an α-In2Se3-type monolayer of Al2SSe2 (Se-Al-S-Al-Se from the bottom) (uniform ferroelectric switching at fixed lattice constants, starting fourfold metal down, sixfold metal up, s = path length over every atom) was studied in r2SCAN+rVV10 (remark: not checked against measurements), where its height of the middle anion above the metals' mean at s = 1.99 Å equals 0.00 Å.